Computed values

formula, space group, case, theory, out-of-plane strain ε_⊥ for the (0001) orientation [%]
ordered Ge₀.₅Si₀.₅O₂, No. 150, under biaxial strain of -1% in the (0001) plane, DFT-r2SCAN, 0.293
Sn₃SSe₅, No. 146, under biaxial strain of -0.75% in the (0001) plane, PBE+D3(BJ), 0.790